As2Sb2TiZr3 (P-3m1, trigonal), ordered P3m1 structure with 5% unlike-atom pairs by MS0 (remark: doubtful: a label or description may not fit the structure that was computed) → DOS near EF (about ±0.4 eV) 0.357 states/eV per atom
NbTa2W8 (C2/m, monoclinic) by DFT (PBEsol) → DOS near EF (about ±0.4 eV) 0.422 states/eV per atom, shear modulus (VRH average) 128.3 GPa, Hill Young's modulus EH 335.2 GPa, Hill-averaged Poisson ratio 0.306, longitudinal wave speed cL in a polycrystal 5.046 km/s, transverse elastic wave velocity in the polycrystal 2.667 km/s
Pt3S3SeTe2 (P3m1, trigonal), ordered P3m1 structure with 0% unlike-atom pairs by rev-vdW-DF2 → DOS near EF (about ±0.4 eV) 0.334 states/eV per atom, total energy minus that of the P3m1 configuration in which 33% of pairs are unlike 9.048 meV/atom
AlBaIrO6 (P312, trigonal) by vdW-DF → DOS near EF (about ±0.4 eV) 0.611 states/eV per atom
InRuSe4 (P21/c, monoclinic) by DFT (PBEsol) → DOS near EF (about ±0.4 eV) 0.417 states/eV per atom
Al9SrV2 (P6/mmm, hexagonal) by BEEF-vdW → DOS near EF (about ±0.4 eV) 0.527 states/eV per atom
CoPt3Al12 (P4/mmm), -1.5% biaxial strain in the (001) plane by r2SCAN meta-GGA → DOS near EF (about ±0.4 eV) 0.381 states/eV per atom, average in-plane stress (tensile positive) -4.618 GPa
Ba3CdGa3Sr3Zn2 (Imm2, orthorhombic), at the lattice parameters of Ba3Sr3Zn2CdSn3 by r2SCAN meta-GGA → DOS near EF (about ±0.4 eV) 0.742 states/eV per atom
AgNiPd4Sn2 (P4/nmm, tetragonal), at the lattice parameters of Pd4AgAuSn2 by TPSS → DOS near EF (about ±0.4 eV) 0.588 states/eV per atom
MnFe3Ni12 (P4/mmm), on the lattice of MnPd3Ni12 by r2SCAN+rVV10 → DOS near EF (about ±0.4 eV) 0.556 states/eV per atom, near-EF spin polarization -46.89 %, largest single-site spin moment (m_max) 3.754 μ_B
Ni9TiYZr (R3m, rhombohedral), +2% (0001) biaxial strain by HISS → DOS near EF (about ±0.4 eV) 0.589 states/eV per atom
CrNbTaTiW4 (Cm, monoclinic) by HSE12s → DOS near EF (about ±0.4 eV) 0.720 states/eV per atom